Compound	Space group	System	Method	Result
shandite-type Rh3Sn2S2	-	-	DFT (PBEsol)	electronic DOS in a window of about ±0.4 eV centered on the Fermi energy 0.450 states/eV per atom
Cr3Mo	Fm-3m	-	DFT (PBE)	electronic DOS in a window of about ±0.4 eV centered on the Fermi energy 0.774 states/eV per atom; arithmetic mean of the Voigt and Reuss shear moduli 115.4 GPa; VRH Young's modulus 300.7 GPa; ω_max(Γ) of the simulation cell 268.6 1/cm; direction-averaged Drude plasma frequency 5.491 eV; product of resistivity and electron mean free path, averaged over directions 7.627 10⁻¹⁶ Ω m²
InTe	Fm-3m	Br substituting for Te, 1 in 16	RPBE	electronic DOS in a window of about ±0.4 eV centered on the Fermi energy 0.470 states/eV per atom
Na-Y-Bi compound NaYBi	I4/mmm, no. 139	Mg replacing Bi, with 25% magnesium	revPBE	electronic DOS in a window of about ±0.4 eV centered on the Fermi energy 0.656 states/eV per atom
ordered Si2.5Ge1.5C	R3m, no. 160	-	revPBE	electronic DOS in a window of about ±0.4 eV centered on the Fermi energy 0.144 states/eV per atom
NbC (niobium carbide)	I4/mmm, no. 139	neutral vacancy on the C sublattice, +1.6% biaxial strain in the (001) plane, 32-atom supercell	DFT (PBE)	electronic DOS in a window of about ±0.4 eV centered on the Fermi energy 0.387 states/eV per atom
ordered W0.25Mo0.75	Immm, no. 71	-	DFT (PBE)	electronic DOS in a window of about ±0.4 eV centered on the Fermi energy 0.594 states/eV per atom
Li-Cu compound LiCu3	Fmmm, no. 69	neutral vacancy on the Cu sublattice (site 1 of 2), -0.5% biaxial strain in the (110) plane, 32-atom supercell	RPBE	electronic DOS in a window of about ±0.4 eV centered on the Fermi energy 0.327 states/eV per atom